Computed values

Within optB88-vdW, Zn3CdTe3Se [R3m] (remark: doubtful: it includes the strain energy of another functional's geometry) is found to have an E$_{mix}$ (ref. Zn$_3$CdTe$_4$ and Zn$_3$CdSe$_4$, both P$\bar{4}$3m) of 15.03 meV per atom.